Computed values

Compound; Symmetry; System; Functional; Remark; Transition level (-1/+1) above Ev [eV]; Transition level (-1/+1) below Ec [eV]
ordered GeSe0.75S0.25; P-1, triclinic; fluorine at the sulfur position, ordered alloy; HSE06; this method missed its lab check; 1.02; 0.46